Simulation summary

ordered LaSe0.5S0.5 (P4/mmm)
functional: DFT (r2SCAN)
lattice parameter a: 4.245 Å
c-axis length: 6.004 Å

ordered PbSbO2I0.5Cl0.5 (Amm2)
functional: DFT-PBEsol
ε(0): 30.4

Ba2Cd2As3 (C2/m), Al at the Cd position (site 2 of 2), 1/12 substitution
functional: N12
remark: doubtful: it includes the strain energy of another functional's geometry
ΔE_sub: 0.17 eV

CaH2PbO2Br2 (Cm), Cl at the Br position (site 2 of 2), 1/8 substitution
functional: DFT (r2SCAN)
ΔE_sub: -0.30 eV

Y3IrO (Cmcm)
functional: DFT-PBEsol
E_form: -1.58 eV per atom

CaSO4 (I4_1/a), neutral interstitial O, relative to the pure elements, supercell of 24 atoms
functional: DFT (r2SCAN)
ΔEf: 2.53 eV

HgSnAs2 (I-42d), neutral As-on-Hg antisite, 32-atom cell
functional: hybrid DFT (HSE06)
theoretical electronic gap between occupied and empty levels: 0.000 eV

Bi2O2Se (I4/mmm), Ru substituting for Bi, 6.25% Ru
functional: DFT (r2SCAN)
total spin magnetic moment of the cell: 5 Bohr magnetons
max. atomic spin moment ms: 3.328 Bohr magnetons

SrMgH4 (Cmc2_1), (010) facet, thickness t = 19.9 Å
functional: PBEsol+D3(BJ)
remark: doubtful: it includes the strain energy of another functional's geometry
specific surface energy: 0.63 J/m²

CsCl-type SmTl
functional: DFT (r2SCAN)
N(E) within ~0.4 eV of EF: 2.514 states/eV per atom
spin polarization around the Fermi energy: 79.63 %
max. atomic spin moment ms: 5.740 Bohr magnetons

Nb6CN2 (P-31m)
functional: hybrid DFT (HSE06)
theoretical bandgap: 0.00 eV

Ba2InGa7 (P-4m2), neutral Ba vacancy, 30-atom cell
functional: BLYP
N(E) within ~0.4 eV of EF: 0.320 states/eV per atom

VRu2Ga (Fm-3m), Fe substituting for Ru, 1 in 16
functional: PET-OMat-S (machine-learned potential)
ΔE_sub: 0.45 eV

Hf2TiTe6, neutral Hf vacancy in a sheet, 27-atom cell
functional: SOGGA
vacuum work function: 5.18 eV

NbMo7 (R-3m), neutral B interstitial, 32-atom cell, Nb-rich
functional: DFT-PBEsol
ΔEf: 1.67 eV

Ca4Pt3Ag (R-3m)
functional: DFT-PBEsol
E_form: -0.70 eV per atom

Zr2AlSi2 (C2/c), (010) facet, thickness t = 7.8 Å
functional: r2SCAN+SOC
theoretical bandgap: 0.00 eV

ScMoC2 (P6_3/mmc), (11-20) facet, thickness t = 4.7 Å
functional: DFT-PBEsol
specific surface energy: 2.93 J/m²

Sc5SiTe4 (I4/m)
functional: HSE12s
N(E) within ~0.2 eV of EF: 0.512 states/eV per atom

V3Fe (Pm-3n), Cr at the Fe position, 1/8 substitution
functional: DFT (r2SCAN)
N(E) within ~0.4 eV of EF: 0.829 states/eV per atom

HfTiSi (P4/nmm), (001) facet, thickness t = 14.5 Å
functional: hybrid DFT (HSE06)
N(E) within ~0.2 eV of EF: 0.510 states/eV per atom

Na2TlBiI6 (R3), neutral Na vacancy (site 2 of 2), 30-atom cell
functional: DFT (r2SCAN)
remark: doubtful: the moment doesn't fit the electron count, so bands are partly filled on this k-mesh
total spin magnetic moment of the cell: 0.777 Bohr magnetons
max. atomic spin moment ms: 0.144 Bohr magnetons

Sc3CoIn3Ge2 (P31m), As at the Ge position, 1/6 substitution
functional: DFT (r2SCAN)
N(E) within ~0.4 eV of EF: 0.485 states/eV per atom

CaCuO2 (P4/mmm), S substituting for O, 1 in 16
functional: DFT (r2SCAN)
N(E) within ~0.4 eV of EF: 0.181 states/eV per atom

ZrTiC2 (R-3m)
functional: DFT (r2SCAN)
theoretical bandgap: 0.00 eV

AuCu2Sn3 (P-3m1)
functional: DFT (r2SCAN)
lattice parameter a: 4.213 Å
c-axis length: 15.60 Å
mass per unit volume: 9.423 g/cm³
⟨dNN⟩: 2.643 Å
minimum atomic pair distance r_min: 2.471 Å

Ba2CuO4 (I4/mmm)
functional: mBEEF
remark: doubtful: it includes the strain energy of another functional's geometry
E_form: -1.95 eV per atom

ordered Rb0.5K0.5PbAs (P3m1), Ba at the Rb position, 1/4 substitution
functional: DFT (r2SCAN)
lattice parameter a: 4.383 Å
c-axis length: 12.53 Å
average distance from the dopant site to its 3 nearest neighbors: 3.166 Å
ΔV_atom/V_atom: 0.790 %

AgBi2O3F (P2_1/m), (010) facet, thickness t = 7.1 Å
functional: r2SCAN+D4
ionization potential: 5.13 eV

VRh3Ga2 (P4/mmm), In substituting for Ga, 1 in 8
functional: DFT (LDA)
N(E) within ~0.4 eV of EF: 0.623 states/eV per atom

TaTiSi3C5 (Cm)
functional: DFT (r2SCAN)
N(E) within ~0.4 eV of EF: 0.189 states/eV per atom
E_mix (ref. Ti2Si3C5 and Ta2Si3C5, both Cm): -12.14 meV/atom

RbErO2 (R-3m), (11-20) surface, 3.4 Å film
functional: HISS
theoretical bandgap: 4.14 eV